DFT-r2SCAN gives InYSr in I4/mmm an electrons per atom (filled shells, Y 4d) of 2.0, a band centre from the Fermi level (filled shells, Y 4d) of -1.24 eV, an electrons per atom (filled shells, In 5s) of 1.4, a band centre from the Fermi level (filled shells, In 5s) of -5.44 eV, an electrons per atom (filled shells, In 5p) of 2.9 and a band centre from the Fermi level (filled shells, In 5p) of -1.30 eV.